{"compound": "B-tantalum(V) oxide", "space_group": "C2/c", "system": "+2.4% biaxial strain in the (001) plane", "method": "DFT-r2SCAN", "longest distance from Ta to its first shell of neighbours [Å]": 2.190, "strain normal to the (001) plane [%]": -1.804}